crystal, symmetry, functional, result
SnRhMg₂, P6₃/mmc, r²SCAN, ΔH_f -0.5 eV per atom
Cs4TaAsS3, P1, HSE06+D3, V/N 35 Å³ per atom
SnCuLiTe₂ (101), Pnma, r2SCAN+rVV10, surface energy σ 0.3 J m-2
SrBaSiO₄, P2₁2₁2₁, PBEsol ΔSCF, Stokes shift ΔS for Ce³⁺ ions 0.29 eV